First-principles data

Task: estimate the r²SCAN result for a neutral O interstitial (O(i)) in gold (27-atom simulation cell) (remark: doubtful).
Answer: density of states within about 0.4 eV of the Fermi level 0.222 states/eV per atom

Task: estimate the r²SCAN result for a 2D sheet of MoSeTe (remark: doubtful).
Answer: density of states within about 0.4 eV of the Fermi level 0.247 states/eV per atom

Q: What does GGA-PBE give for substitutional Pd on the Ni site (Pd(Ni)) (next to 4 Co, 4 Fe and 4 Ni) in Co3Fe2Ni3 in P-4m2 (with 16.7% palladium)?
A: The density of states within about 0.4 eV of the Fermi level is 0.842 states/eV per atom, the spin polarisation near the Fermi level is -46.33 %, the net spin moment of the cell is 23.84 μB and the largest spin moment on one atom is 2.814 μB.

Task: estimate the LDA result for Ni4GeSi3 in R3.
Answer: density of states within about 0.4 eV of the Fermi level 0.383 states/eV per atom

Task: estimate the GGA-PBEsol result for C15 ScIr2 in Fd-3m.
Answer: density of states within about 0.4 eV of the Fermi level 0.759 states/eV per atom

Task: estimate the revTPSS result for ZrRe2 in P63/mmc.
Answer: density of states within about 0.4 eV of the Fermi level 0.935 states/eV per atom

Task: estimate the GGA-PBE result for substitutional Se on the B site (Se(B)) (site 2 of 3) in yttrium tetraboride in P4/mbm (1 of 32 replaced).
Answer: density of states within about 0.4 eV of the Fermi level 0.133 states/eV per atom

Q: What does PW91 give for a neutral vacant Ta site (Va(Ta)) (site 2 of 2) in MoP4Ta2W in Amm2 (24-atom simulation cell)?
A: The density of states within about 0.4 eV of the Fermi level is 0.373 states/eV per atom.

Task: estimate the revPBE result for a neutral Zr-on-Hf antisite (Zr(Hf)) in C2HfZr in P4/mmm (32-atom simulation cell).
Answer: density of states within about 0.4 eV of the Fermi level 0.148 states/eV per atom

Task: estimate the r²SCAN result for substitutional Pd on the Co site (Pd(Co)) in B2Co2Y in I4/mmm (1 of 10 replaced).
Answer: density of states within about 0.4 eV of the Fermi level 0.342 states/eV per atom

Task: estimate the GGA-PBEsol result for substitutional Al on the Si site (Al(Si)) (10-fold site) in Ge2Ni3PtSi2 in P4mm (doped with 25% aluminum and biaxially strained by -1% in the (001) plane).
Answer: density of states within about 0.4 eV of the Fermi level 0.268 states/eV per atom

Task: estimate the GGA-PBE result for CdBe4Au3 in R3.
Answer: density of states within about 0.4 eV of the Fermi level 0.209 states/eV per atom

Task: estimate the r2SCAN+rVV10 result for substitutional Mn on the Cu site (Mn(Cu)) (next to 1 Au, 1 Cu and 6 Sn) in AuCu3Sn4 in P-3m1 (1 of 12 replaced).
Answer: density of states within about 0.4 eV of the Fermi level 0.321 states/eV per atom, spin polarisation near the Fermi level -8.64 %, net spin moment of the cell 3.428 μB and largest spin moment on one atom 3.296 μB

Q: What does r²SCAN give for substitutional Hf on the Zr site (Hf(Zr)) (site 3 of 3) in Al2C3Zr5 in C2/m (1 of 15 replaced)?
A: The density of states within about 0.4 eV of the Fermi level is 0.300 states/eV per atom.

Q: What does GGA-PBE give for Ge substituting for Sb (next to 1 B and 3 Ga) in GaBSb2 in R3m (7.14% Ge)?
A: The density of states within about 0.4 eV of the Fermi level is 0.114 states/eV per atom.

Task: estimate the r²SCAN result for Ti substituting for Nb in HfNbC2 in R-3m (1 in 7).
Answer: density of states within about 0.4 eV of the Fermi level 0.276 states/eV per atom

Q: What does GGA-PBEsol give for Co3Ge2SiTi3 in P-6?
A: The density of states within about 0.4 eV of the Fermi level is 0.751 states/eV per atom and the largest spin moment on one atom is 0.001 μB.

Task: estimate the revPBE result for Co4ScZr in F-43m.
Answer: density of states within about 0.4 eV of the Fermi level 1.231 states/eV per atom

Q: What does GGA-PBEsol give for TaIn3 in P4/mmm?
A: The density of states within about 0.4 eV of the Fermi level is 0.509 states/eV per atom.

Task: estimate the GGA-PBEsol result for substitutional N on the B site (N(B)) (site 1 of 2) in B4Ta3V3 in P2/m (with 12.5% nitrogen).
Answer: density of states within about 0.4 eV of the Fermi level 0.334 states/eV per atom

Q: What does r2SCAN+D3(BJ)-ATM give for a neutral Pt-on-Se antisite (site 2 of 2) in Pt3S2Se4 in P-3m1 (36-atom cell)?
A: The density of states within about 0.4 eV of the Fermi level is 0.167 states/eV per atom.

Q: What does rev-vdW-DF2 give for La5Sb3 in P63/mcm?
A: The density of states within about 0.4 eV of the Fermi level is 1.040 states/eV per atom.

Q: What does r²SCAN give for NbMoCo6 in P-6m2 (remark: doubtful: a missing or small moment may come from starting with too little spin, or none)?
A: The density of states within about 0.4 eV of the Fermi level is 0.875 states/eV per atom.

Q: What does LDA give for W2GeSi3 in Fdd2?
A: The density of states within about 0.4 eV of the Fermi level is 0.158 states/eV per atom.

Q: What does rev-vdW-DF2 give for a neutral C interstitial (C(i)) in NbS4Ta in P-6m2 (24-atom simulation cell) (remark: doubtful)?
A: The density of states within about 0.4 eV of the Fermi level is 0.537 states/eV per atom.

Task: estimate the GGA-PBE result for MnTe2Zn (001) in Pnnm (8.3 Å thin film).
Answer: density of states within about 0.4 eV of the Fermi level 0.361 states/eV per atom, spin polarisation near the Fermi level 0.43 % and largest spin moment on one atom 4.263 μB

Q: What does GGA-PBE give for NiTi3 in Pm-3m?
A: The density of states within about 0.4 eV of the Fermi level is 1.645 states/eV per atom, the Drude plasma energy (mean over directions) is 3.713 eV and the resistivity times mean free path, ρλ (mean over directions) is 8.228 10⁻¹⁶ Ω m².

Task: estimate the GGA-PBE result for a neutral Sb vacancy in PdPtSbBi in P3m1 (36-atom cell).
Answer: density of states within about 0.4 eV of the Fermi level 0.515 states/eV per atom

Q: What does optB88-vdW give for TiMoS4 in P-6m2 (remark: doubtful)?
A: The density of states within about 0.4 eV of the Fermi level is 0.210 states/eV per atom.

Task: estimate the GGA-PBEsol result for Hf2IrRe in Fm-3m.
Answer: density of states within about 0.4 eV of the Fermi level 0.237 states/eV per atom

Task: estimate the GGA-PBEsol result for AgB in P63/mmc.
Answer: density of states within about 0.4 eV of the Fermi level 0.223 states/eV per atom

Task: estimate the GGA-PBE result for Li3La3Si4 in Amm2.
Answer: density of states within about 0.4 eV of the Fermi level 0.636 states/eV per atom